HSE06 on r²SCAN geometries run on am-InGaZnO₄, H on metal at an O vacancy holding one H (charge +1) (remark: such values missed their lab check, which had only other elements; a learned potential made the glass; some sites aren't minima in HSE06; some sites include a lasting rearrangement of the glass) finished: arithmetic mean of the ²H C_Q magnitudes at 48 sites = 0.058 MHz, ²H nuclear quadrupole coupling constant C_Q (absolute value, minimum over 48 sites) = 0.027 MHz, unsigned quadrupolar coupling C_Q of the ²H nucleus, greatest value among 48 sites = 0.078 MHz, 1σ variation over 48 sites in the unsigned ²H NMR quadrupolar coupling C_Q = 0.014 MHz, size of the quadrupole coupling C_Q of ²H (mean over the 4 sites where it's bonded to 1 Ga) = 0.073 MHz, size of the quadrupole coupling C_Q of ²H (mean over the 8 sites where it's bonded to 1 Ga and 1 Zn) = 0.064 MHz
LAK on r²SCAN geometries run on amorphous In-Zn oxide (In:Zn = 1:2), H on metal at interstitial H (charge -1) (remark: such values missed their lab check, which had only other elements; a learned potential made the glass; some sites may ionize in a larger cell; some sites aren't minima in HSE06; some sites include a lasting rearrangement of the glass; most sites probably have a lower form) finished: arithmetic mean of the ²H C_Q magnitudes at 8 sites = 0.058 MHz, ²H nuclear quadrupole coupling constant C_Q (absolute value, minimum over 8 sites) = 0.032 MHz, unsigned quadrupolar coupling C_Q of the ²H nucleus, greatest value among 8 sites = 0.082 MHz, 1σ variation over 8 sites in the unsigned ²H NMR quadrupolar coupling C_Q = 0.015 MHz
HSE06 on r²SCAN geometries run on amorphous 1:3:2 indium-gallium-zinc oxide, H on metal at an O vacancy holding two H (charge 0) (remark: such values missed their lab check, which had only other elements; a learned potential made the glass; some sites aren't minima in HSE06; some sites include a lasting rearrangement of the glass) finished: arithmetic mean of the ²H C_Q magnitudes at 12 sites = 0.076 MHz, ²H nuclear quadrupole coupling constant C_Q (absolute value, minimum over 12 sites) = 0.041 MHz, unsigned quadrupolar coupling C_Q of the ²H nucleus, greatest value among 12 sites = 0.102 MHz, 1σ variation over 12 sites in the unsigned ²H NMR quadrupolar coupling C_Q = 0.017 MHz
LAK on r²SCAN geometries run on amorphous Ga-Zn oxide (Ga:Zn = 1:5), hydroxyl's H at interstitial H (charge -1; with two electrons trapped on metals) (remark: such values missed their lab check, which had only other elements; a learned potential made the glass; some sites may ionize in a larger cell; most sites include a lasting rearrangement of the glass; most sites are probably less stable than at charge +1) finished: arithmetic mean of the ²H C_Q magnitudes at 8 sites = 0.236 MHz, ²H nuclear quadrupole coupling constant C_Q (absolute value, minimum over 8 sites) = 0.153 MHz, unsigned quadrupolar coupling C_Q of the ²H nucleus, greatest value among 8 sites = 0.288 MHz, 1σ variation over 8 sites in the unsigned ²H NMR quadrupolar coupling C_Q = 0.042 MHz
r²SCAN run on amorphous 4:2:3 indium-gallium-zinc oxide, hydroxyl's H at interstitial H (charge +1) (remark: such values missed their lab check, which had only other elements; a learned potential made the glass; some sites aren't minima in HSE06; some sites include a lasting rearrangement of the glass) finished: arithmetic mean of the ²H C_Q magnitudes at the 6 sites where the O carrying the H is bound to 1 In and 2 Zn = 0.249 MHz
r²SCAN run on amorphous 4:1:1 indium-gallium-zinc oxide, H on metal at an O vacancy holding two H (charge +2) (remark: such values missed their lab check, which had only other elements; a learned potential made the glass; some sites include a lasting rearrangement of the glass) finished: arithmetic mean of the ²H C_Q magnitudes at 4 sites = 0.031 MHz, ²H nuclear quadrupole coupling constant C_Q (absolute value, minimum over 4 sites) = 0.017 MHz, unsigned quadrupolar coupling C_Q of the ²H nucleus, greatest value among 4 sites = 0.050 MHz, 1σ variation over 4 sites in the unsigned ²H NMR quadrupolar coupling C_Q = 0.014 MHz
r²SCAN run on amorphous 2:2:1 indium-gallium-zinc oxide, hydroxyl's H at interstitial H (charge -1; with two electrons trapped on metals) (remark: such values missed their lab check, which had only other elements; a learned potential made the glass; some sites may ionize in a larger cell; some sites aren't minima in HSE06; some sites include a lasting rearrangement of the glass; most sites are probably less stable than at charge +1) finished: arithmetic mean of the ²H C_Q magnitudes at the 5 sites where the O carrying the H is bound to 2 In and 1 Zn = 0.233 MHz, size of the quadrupole coupling C_Q of ²H (mean over the 6 sites where its O is bonded to 3 In) = 0.218 MHz, arithmetic mean of the ²H C_Q magnitudes at the 4 sites where the O carrying the H is bound to 1 In and 1 Ga = 0.248 MHz, size of the quadrupole coupling C_Q of ²H (mean over the 4 sites where its O is bonded to 1 In, 1 Ga and 1 Zn) = 0.254 MHz
HSE06 on r²SCAN geometries run on amorphous 5:1:6 indium-gallium-zinc oxide, H on metal at an O vacancy holding one H (charge -1; with two electrons trapped on metals) (remark: such values missed their lab check, which had only other elements; a learned potential made the glass; most sites may ionize in a larger cell; some sites aren't minima in HSE06; some sites include a lasting rearrangement of the glass; most sites are probably less stable than at charge +1) finished: arithmetic mean of the ²H C_Q magnitudes at 12 sites = 0.065 MHz, ²H nuclear quadrupole coupling constant C_Q (absolute value, minimum over 12 sites) = 0.037 MHz, unsigned quadrupolar coupling C_Q of the ²H nucleus, greatest value among 12 sites = 0.097 MHz, 1σ variation over 12 sites in the unsigned ²H NMR quadrupolar coupling C_Q = 0.018 MHz